Computed values

Task: estimate the AM05 result for indium vanadate (InVO4) (Cmcm).
Answer: compression modulus 81 GPa
Experiment gives it a bulk modulus of 69 GPa (CrVO4-type).